DFT results

(10-12) MgGa2 surface (space group P6_3/mmc), outermost layer a half layer of Mg, subsurface Ga; DFT-r2SCAN; E_surf: 0.90 J/m2
(001) EuRu2Si2 surface (space group I4/mmm), outermost layer Eu, subsurface Si; DFT-r2SCAN; work function: 2.41 eV
Hf3TiO8 (space group P-1), Ti monovacancy (V_Ti); r²SCAN with HSE06 band edges (remark: further charges may be stable); number of unpaired electrons in the +1 charge state: 1; number of unpaired electrons in the 0 charge state: 0.00; number of unpaired electrons in the -3 charge state: 1; number of unpaired electrons in the -4 charge state: 0.00
NiGe2 (space group Cmce), dilute substitutional B on the Ge site (B_Ge); DFT-r2SCAN (remark: with a chemical potential of 0.0 eV for the replaced atom); enthalpy of solution from the pure element: 1.63 eV
HfO2 (space group Pca21), Si on Hf's site next to Ta on Hf's site; DFT-HSE06; total magnetic moment in charge state +2: 1 Bohr magnetons; total magnetic moment in charge state +1: 0 Bohr magnetons; total magnetic moment in charge state -1: 0 Bohr magnetons; total magnetic moment in charge state -2: 1 Bohr magnetons
Sc4C3 (space group I-43d), native Sc interstitial (Sc_i), Δμ at the growth limit of lowest defect ΔH_f; r²SCAN with HSE06 band edges (remark: further charges may be stable); defect formation enthalpy with the Fermi energy at midgap: 6.42 eV
Ca3Zn3Te2O12 (space group Ia-3d), interstitial H; r²SCAN with HSE06 band edges; number of unpaired electrons in the +1 charge state: 0.00; number of unpaired electrons in the 0 charge state: 1; number of unpaired electrons in the -1 charge state: 0.00
(101) Si2BAs surface (space group I-42d), outermost layer a half layer of Si, subsurface As, from the bulk band edges; DFT-r2SCAN; electron affinity: 4.69 eV
MoTeO6 (space group R-3), substitutional F on the O site (F_O), in equilibrium with the competing phases the host would decompose into; r²SCAN with HSE06 band edges; formation energy in the +1 charge state with the Fermi level at the valence band maximum: -2.15 eV; formation energy in the -1 charge state with the Fermi level at the valence band maximum: 3.26 eV
(110) pyrite-type ZnSe2 surface, outermost layer ZnSe2 (out of Zn2Se2), subsurface Se, from the bulk band edges; DFT-r2SCAN; electron affinity: 3.98 eV
Sr2CaO3 (space group P-3m1), La on Ca's site; DFT-HSE06; donor level (+/0) above E_v: 4.84 eV; donor level (+/0) below E_c: 0.03 eV
(100) VH2 surface (space group I4/mmm), outermost layer VH2, subsurface VH2; DFT-r2SCAN; work function: 3.16 eV
TiO2-II (space group Pbcn), interstitial H; r²SCAN with HSE06 band edges (remark: further charges may be stable); number of unpaired electrons in the +1 charge state: 0.00; number of unpaired electrons in the 0 charge state: 1
chalcopyrite CdGeAs2 (space group I-42d), Ge on Cd's site, in the growth that favours it most; r²SCAN+rVV10 with HSE06 band edges (remark: further charges may be stable); formation energy in the +2 charge state with the Fermi level at the valence band maximum: 0.40 eV; formation energy in the +1 charge state with the Fermi level at the valence band maximum: 0.78 eV
InGeSe (space group R-3m), Ge monovacancy (V_Ge), Δμ at the growth limit of lowest defect ΔH_f; r²SCAN+rVV10 with HSE06 band edges; defect formation enthalpy with the Fermi energy at midgap: 2.26 eV
As2S1.125Se1.875 (space group P2_1/c), disordered solid solution; DFT-HSE06; E_g to the CB edge at Γ: 2.24 eV; E_c(k ≈ (0.23, 0.31, −0.28)) − E_VBM: 2.26 eV
(001) Sr2SnGe surface (space group P2_1/m), outermost layer Sr, subsurface Sn; DFT-r2SCAN; perpendicular relaxation of the outermost strontium atoms away from the slab's central plane: -0.20 Å
CaTe2 (space group Pa-3), substitutional As on the Te site (As_Te); r²SCAN+rVV10 with HSE06 band edges; transition level (3+/+) above E_v: 0.08 eV; transition level (3+/+) below E_c: 2.51 eV; donor level (+/0) above E_v: 0.89 eV; donor level (+/0) below E_c: 1.70 eV; acceptor level (0/−) above E_v: 1.02 eV; acceptor level (0/−) below E_c: 1.57 eV
(100) Ba3In2O5F2 surface (space group I4/mmm), outermost layer Ba3In2O5F2, subsurface Ba3In2O5F2, from the bulk band edges; DFT-r2SCAN; electron affinity: 1.47 eV
(10-10) Y3Mg3AgAu2 surface (space group P-62m), outermost layer a half layer of YMgAg, subsurface Mg; DFT-r2SCAN; work function: 3.13 eV
C15H12Br2N2O3 (space group Cc), substitutional Cl on the O site (Cl_O), 4a position, fractional coordinates 0.22, 0.09, 0.71, equilibrated with the crystal's decomposition phases; r²SCAN+rVV10 with HSE06 band edges; defect formation enthalpy with the Fermi energy at midgap: 1.64 eV
HgBeS2 (space group Pna21), (100) surface, ending in S over Hg; DFT-r2SCAN; perpendicular relaxation of the outermost sulfur atoms away from the slab's central plane: 0.08 Å
Ag3AsS4 (space group Pmn21), interstitial Ag, in the growth that favours it most; r²SCAN with HSE06 band edges (remark: further charges may be stable); formation energy in the +1 charge state with the Fermi level at the valence band maximum: -0.18 eV; formation energy in the 0 charge state with the Fermi level at the valence band maximum: 1.11 eV; formation energy in the -1 charge state with the Fermi level at the valence band maximum: 2.25 eV
ZnAlAsS (space group R3m), Al monovacancy (V_Al); r²SCAN with HSE06 band edges; number of unpaired electrons in the +3 charge state: 0.00; number of unpaired electrons in the +1 charge state: 0.00; number of unpaired electrons in the -2 charge state: 1; number of unpaired electrons in the -3 charge state: 0.00
(101) BaRuRhGe2 surface (space group I-4m2), outermost layer a half layer of Ba, subsurface Rh; DFT-r2SCAN; work function: 2.55 eV
Ba2ZrTiO6 (space group Fm-3m), Zr vacancy, in the growth that favours it most; r²SCAN with HSE06 band edges; formation energy in the +1 charge state with the Fermi level at the valence band maximum: 3.19 eV; formation energy in the -1 charge state with the Fermi level at the valence band maximum: 6.01 eV; formation energy in the -4 charge state with the Fermi level at the valence band maximum: 8.93 eV
Ru3Al2Si3 (space group P-1), Si-on-Al antisite (Si_Al), Wyckoff site 2i, x = 0.42, y = 0.67, z = 0.06; DFT-HSE06 (remark: further charges may be stable); donor level (+/0) above E_v: 0.60 eV; donor level (+/0) below E_c: 0.00 eV
Si, native Si interstitial paired with substitutional Ge (Si_i–Ge_Si); DFT-HSE06; transition level (2+/0) above E_v: 0.62 eV; transition level (2+/0) below E_c: 0.52 eV; acceptor level (0/−) above E_v: 1.13 eV; acceptor level (0/−) below E_c: 0.01 eV
(0001) Al6Ge5 surface (space group R-3c), outermost layer Ge, subsurface 3 Al, from the bulk band edges; DFT-r2SCAN; electron affinity: 4.38 eV
(10-11) Ti3O2 surface (space group R-3c), outermost layer Ti, subsurface O, Ti and O; DFT-r2SCAN; perpendicular relaxation of the outermost titanium atoms away from the slab's central plane: -0.21 Å
TiCuSi (space group Pnma), neutral Cu vacancy, Cu-rich; DFT-r2SCAN; defect formation enthalpy ΔH_f: 1.36 eV
Ga2Te3 (space group Cc), substitutional I on the Te site (I_Te), site 4a: 0.13 0.42 0.36; r²SCAN+rVV10 with HSE06 band edges; zero-phonon line for hole capture in charge state 0: 1.08 eV; relaxation energy for hole capture in charge state 0: 0.39 eV; average phonon energy ⟨ħω⟩ for hole trapping at a defect of charge 0: 13 meV; Huang–Rhys factor S (lower bound, hole capture, q = 0): 29.4; classical activation barrier to radiationless hole capture at a centre of charge 0: 0.30 eV; emission maximum assuming radiative hole capture by a center of charge 0: 0.68 eV